Computed values

* monoclinic HfO2 [P21/c], Ti on Hf's site next to interstitial F, charge -2, spin 1/2, about C1 symmetry, nucleus: Hf with 7 O at 2.04 to 2.25 Å, 3.47 Å from the atom with the most spin: r2SCAN on HSE06 geometries integrated spin magnetization in the atom's Voronoi volume 0.004 electrons